rev-vdW-DF2 run on AlB3N3P (No. 44) finished: electron effective mass m* = 0.55 m_e
DFT-PBEsol run on RbCl (Pm-3m), +1% biaxial strain in the (110) plane finished: electron effective mass m* = 0.36 m_e [experiment: unstrained RbCl (Fm-3m): electron mass = 1.038 m_e (polaron mass, cyclotron resonance)]
DFT-r2SCAN run on Sc2GaAlO6 (P-6m2) finished: electron effective mass m* = 0.58 m_e
DFT-PBEsol run on aluminium phosphate (No. 82), -0.75% biaxial strain in the (001) plane finished: electron effective mass m* = 0.56 m_e
DFT-PBEsol run on defect chalcopyrite HgGa2S4 (I-4) finished: electron effective mass m* = 0.18 m_e
PBE+D3(BJ) run on Al6N5P (No. 187) finished: electron effective mass m* = 0.23 m_e
DFT-PBEsol run on GaTe, sheet, +2% uniaxial strain in its plane, at right angles to a shortest lattice vector finished: electron effective mass m* = 0.25 m_e
DFT-PBE run on AlGaO3 (No. 8) finished: electron effective mass m* = 0.41 m_e